Q: What does r2SCAN on HSE06 geometries give for Ru on Hf's site in monoclinic HfO2 (P21/c) (charge +2, spin 1, about C1 symmetry, nucleus: O with 1 Ru at 1.98 Å and 2 Hf at 2.11 Å, 1.98 Å from the atom with the most spin)?
A: The ¹⁷O C_Q is -6.17 MHz and the ∫(ρ↑ − ρ↓) dV over the atom's Voronoi cell is 0.048 electrons.

Q: What does r2SCAN on HSE06 geometries give for As on Si's site next to Mg on Si's site in alpha-quartz SiO2 (P3221) (charge 0, spin 1/2, about C1 symmetry, nucleus: O with 2 Si at 1.61 to 1.62 Å, 2.62 Å from the atom with the most spin) (remark: HSE06, which gave the structure, may spread the hole too far)?
A: The ¹⁷O C_Q is -4.98 MHz and the ∫(ρ↑ − ρ↓) dV over the atom's Voronoi cell is 0.019 electrons.